Cs2GeF2Cl4 in I4/mmm, no. 139, pressure: 2 GPa
functional: optB88-vdW
volume: 24 Å³ per atom

AgCs2Cl7 in I4/mmm, no. 139, +2.4% uniaxial deformation along [001]
functional: DD-RSH-CAM
computed band gap: 2.6 eV

Cs2SeF2Cl4 in I4/mmm, no. 139
functional: DSH
computed band gap: 4.9 eV

Li2RbAsBr6 in R-3, no. 148
functional: DFT (PBEsol)
elastic constant C13: 5.86 GPa
elastic constant C33: 19.73 GPa
elastic constant C44: 4.42 GPa
Poisson's ratio (Hill average): 0.272
longitudinal speed of sound in a polycrystal: 2.588 km/s
transverse speed of sound in a polycrystal: 1.449 km/s

L12 Cu3Pt, +1% uniaxial deformation along [110]
functional: r²SCAN+rVV10
density of states within about 0.2 eV of the Fermi level: 0.445 states/eV per atom
mean Fermi velocity: 5.971 10⁵ m/s

V4CrNi in P4/mmm
functional: PET-OMat-S (machine-learned potential)
elastic constant C44: 43.40 GPa
Poisson's ratio (Hill average): 0.384
longitudinal speed of sound in a polycrystal: 6.023 km/s
transverse speed of sound in a polycrystal: 2.612 km/s
elastic Debye temperature: 376.7 K

RhTi2 in I4/mmm, no. 139, (100)-plane biaxial strain: -0.5%
functional: DFT (PBEsol)
remark: without LO-TO splitting
highest zone-center phonon: 349 cm⁻¹

RhTeS2 in C2/m, no. 12
functional: r2SCAN meta-GGA
density of states within about 0.2 eV of the Fermi level: 0.290 states/eV per atom
mean Fermi velocity: 6.267 10⁵ m/s

AgRh2Zr in P4/mmm, no. 123
functional: PET-OMat-S (machine-learned potential)
remark: without LO-TO splitting
highest zone-center phonon: 204 cm⁻¹

MgPbZnSnTe4 in P2/m
functional: PET-MAD-S 1.6 (machine-learned potential)
lowest optical phonon at the zone centre (negative if imaginary): -32.64 cm⁻¹

Pb2CaSrTeSe2S in Pm, no. 6
functional: HSE06 hybrid DFT
mean distance from S to its 6 nearest neighbours: 3.002 Å
mean distance from Se to its 6 nearest neighbours: 3.105 Å

Pt3Te5Se in R3, no. 146
functional: r²SCAN+D3(BJ)
density of states within about 0.4 eV of the Fermi level: 0.355 states/eV per atom
highest zone-centre vibration of the computed cell: 178.8 cm⁻¹
energy of mixing from PtSe2 and PtTe2 in the P-3m1 structure: 10.17 meV/atom